low-density a-InGaZnO₄ (ρ = 5.24 g/cm³), Zn atom (bonded to 4 O and 1 H; to 4 O without the defect; 1.81 Å from the defect) at interstitial H (charge -1; as H on metal; nearest metals Zn at 1.7 Å, Zn at 1.8 Å, In at 3.1 Å, In at 3.4 Å and Zn at 3.7 Å)
functional: r²SCAN
remark: not checked against measurements; a learned potential made the glass; the structure isn't a minimum in HSE06; usually not the lowest form at this charge; includes a lasting rearrangement of the glass; without the cell's charged background, about 0.2 eV higher per unit of positive charge; with the core hole its sign may differ
Zn 1s XPS binding energy shift (initial-state approximation) referenced to the mean of all Zn sites in the defect-free film: 0.40 eV
Zn 1s binding energy shift in the initial-state approximation, relative to the same atom without the defect: -0.25 eV

clean Mo(110), reaction C4H7O* → C3H7* + CO* at a full inhibitor layer of butanoic acid (bound by nPrCOOH → C4H7O* + O* + ½ H2; 3.9 per nm²), 1.54 nm² supercell
functional: transition-state theory on r2SCAN+rVV10
remark: this method missed its lab check on layers' densities and losses; the products may lie far above their lowest places
common logarithm of the rate coefficient for the reverse process (per second) at 250 °C: 12.8

gas-phase dissociation SnCl3(NHMe)⁻ → SnCl2(NHMe) + Cl⁻
functional: ωB97M-V//ωB97X-D3(BJ)
remark: not checked against measurements
dissociation energy at 0 K: 2.00 eV

gas-phase dissociative ionization e⁻ + SiCl3(OSiMe3) → SiCl2(OSiMe3) + Cl⁺ + 2 e⁻
functional: ωB97M-V//ωB97X-D3(BJ)
remark: not checked against measurements
0 K thermochemical threshold energy: 17.90 eV

alpha-aluminum oxide (space group No. 167), potassium on the aluminum site, charge state -2, K relaxed off-center
functional: PBEsol
on-site force constant of K along the softest direction: 6.8 eV/Å²
K self-force constant in the principal direction of intermediate stiffness: 21.6 eV/Å²
maximum principal value of the onsite force-constant tensor Φii of the potassium atom: 21.6 eV/Å²

OH adsorbed at the fluorinated (1̄11) face of monoclinic ZrO₂, 18.0 F per square nanometre, not dissociated, surface concentration 0.75E14 cm-2
functional: r2SCAN+rVV10
remark: the surface is metastable, as it has a lower form
net atoms-in-molecules (Bader) charge on the adsorbate: -0.03 e
adsorption-induced change in vacuum level, ΔE_vac: -0.14 eV
adsorbate spin magnetic moment from Hirshfeld partitioning (absolute value): 0.85 μ_B

layer of atomic F on the Si-terminated C54-TiSi2(111) surface, axes a < b < c, 10.3 F atoms/nm²
functional: BEEF-vdW on rescaled rev-vdW-DF2 geometries
remark: the same calculation in rev-vdW-DF2 missed its lab check on pure metals; the clean surface is partly reconstructed; the layer reconstructs the surface, and other reconstructions may be lower
mean adsorption energy per F atom (F taken from gaseous HF minus ½ H2, negative if exothermic): -1.28 eV

reaction IrCp(CO)* → Ir(Cp)* + CO* on Ir(111)
functional: rev-vdW-DF2
d(Ir–C) at the transition state for the bond being cleaved: 2.47 Å
TS imaginary mode frequency with a frozen slab (absolute value): 95 1/cm
net Bader charge on the adsorbate in the activated complex: 0.16 e
ZPVE correction to the forward barrier height: -0.01 eV

amorphous In-Zn-O with In:Zn = 5:1, In atom (neighbours O at 2.03, 2.09, 2.13, 2.16 and 2.23 Å; H at 2.03 Å; nearest metal In at 3.17 Å; 2.03 Å from the defect) at interstitial H (charge 0; as H on metal; nearest metals In at 2.0 Å, In at 2.1 Å, Zn at 3.1 Å, In at 3.2 Å and In at 3.5 Å)
functional: r²SCAN
remark: a learned potential made the glass; the structure isn't a minimum in HSE06; this form is never the stable one in HSE06
s-projected atomic spin population (PAW sphere): -0.012 electrons
p-projected spin density integrated over the atomic PAW sphere: -0.006 electrons
d-projected spin population within the atomic PAW sphere: 0.021 electrons

gas-phase abstraction Ir(MeCp)(chd) + H → Ir(cyclo[CH2CHCHCHCHCH])(MeCp) + H2, chd: 1,3-cyclohexadiene
functional: transition-state theory with Eckart tunneling on PW6B95-D3(BJ)//ωB97X-D3(BJ)
remark: not checked against measurements
base-10 logarithm of the limiting high-pressure rate constant k∞ in cm³ molecule⁻¹ s⁻¹ at 100 °C: -12.1
base-10 logarithm of the limiting high-pressure rate constant k∞ in cm³ molecule⁻¹ s⁻¹ at 200 °C: -11.9
base-10 logarithm of the limiting high-pressure rate constant k∞ in cm³ molecule⁻¹ s⁻¹ at 300 °C: -11.7
base-10 logarithm of the limiting high-pressure rate constant k∞ in cm³ molecule⁻¹ s⁻¹ at 400 °C: -11.5

MoC (molybdenum monocarbide) (space group No. 187), molybdenum vacancy (V_Mo) diffusion, diffusion of a constituent element
functional: RPBE on r2SCAN geometries
remark: not checked against measurements; activation energies built on it missed their lab check
3D migration barrier: 3.02 eV

α-cristobalite SiO₂(101) surface with 4.9 single silanol groups per nm², N atom (in Cl3H3MoN2; bonded to H, N and Mo) of the adsorbed product of the step O-MoCl4* + N2H4 → O-MoCl3(NHNH2)* + HCl (earlier: MoCl5 binds at O-H and loses Cl as HCl), 0.61 nm⁻² coverage
functional: HSE06 ΔSCF on r2SCAN+rVV10 geometries
remark: not checked against measurements; the product may have lower forms
chemical shift ΔEb of the nitrogen 1s binding energy relative to nitrogen bonded to 2 hydrogen atoms and to nitrogen in N₂H₄ vapour: 0.05 eV

rs-GaN with 25 cation% Yb, fully relaxed, single Ga₃₆Yb₁₂N₄₈ SQS
functional: LDA
remark: not checked against measurements
a-axis lattice constant: 4.366 Å

the gas-phase ligand exchange Ru(CH3)Cp(CO)2 + AlH3 → RuHCp(CO)2 + AlH2(CH3)
functional: r2SCAN-D4//ωB97X-D3(BJ)
remark: not checked against measurements
heat of reaction ΔH at 298 K: -73.9 kJ mol⁻¹

gas-phase reaction Se(hmds)2 → Se(hmds) + hmds, hmds: bis(trimethylsilyl)amido
functional: a collision-limit estimate on r2SCAN-D4//PBE0-D3(BJ)
remark: not checked against measurements
log10 of an upper bound on the high-pressure rate constant in s⁻¹ at 200 °C: -0.3
log10 of an upper bound on the high-pressure rate constant in s⁻¹ at 300 °C: 3.7
log10 of an upper bound on the high-pressure rate constant in s⁻¹ at 400 °C: 6.5

interstitial H in amorphous In-Ga-Zn oxide (In:Ga:Zn = 3:2:1), 174-atom sample no. 4, Fermi level at the conduction band minimum, against ½H2
functional: HISS
remark: a learned potential made the glass; the activation energy is too high, to judge by measurements
formation plus migration energy for long-range diffusion, from the lowest-energy site, charge state +1: 0.50 eV